DFT results

## UGeO4 (space group I41/a), (001) surface, 8.2 Å film
PET-OMat-S+D3(BJ) (machine-learned potential) results
surface formation energy: 1.11 J m-2

## Ti3Cu4Ge2 (space group P-62m), (10-10) surface, 21.2 Å film
MACE-MPA-0 (machine-learned potential) results
surface formation energy: 1.85 J m-2

## MnFeSn$_{4}$ (space group I422, No. 97), (100) surface, 6.5 Å film
HISS results
remark: doubtful: it includes the strain energy of another functional's geometry
surface formation energy: 0.93 J m-2

## Ta6W5Mo (space group Immm), (010) surface, 20.4 Å film
DFT-HSE06 results
remark: doubtful: it includes the strain energy of another functional's geometry
surface formation energy: 3.16 J m-2

## ScPt$_{2}$Zn (space group I$\bar{4}$m2, No. 119), (100) surface, 7.6 Å film
DFT-r2SCAN results
surface formation energy: 1.81 J m-2

## ZrPd$_{2}$Si$_{2}$ (space group Cmc2$_{1}$, No. 36), (010) surface, 11.2 Å film
rev-vdW-DF2 results
remark: doubtful: it includes the strain energy of another functional's geometry
surface formation energy: 2.08 J m-2

## Fr2N2Br (space group C2/m), (010) surface, 9.9 Å film
optPBE-vdW results
remark: doubtful: it includes the strain energy of another functional's geometry
surface formation energy: 0.24 J m-2

## UPb$_{2}$TeO$_{8}$ (space group P2$_{1}$/c, No. 14), (001) surface, 4.0 Å film
DFT-r2SCAN results
surface formation energy: 0.68 J m-2

## InAl3PAs3 (space group R3m), (11-20) surface, 8.1 Å film
DFT-HSE06 results
surface formation energy: 0.75 J m-2

## Pt$_{8}$Ni (space group I4/mmm, No. 139), (100) surface, 12.3 Å film
EAM (force field) results
surface formation energy: 2.54 J m-2

## Ti2As (space group Pnma), (001) surface, 16.3 Å film
PET-MAD-S 1.6 (machine-learned potential) results
surface formation energy: 1.96 J m-2

## Zr$_{5}$RhZn$_{4}$ (space group P4/mmm, No. 123), (110) surface, 7.0 Å film
DFT-HSE06 results
remark: doubtful: it includes the strain energy of another functional's geometry
surface formation energy: 1.79 J m-2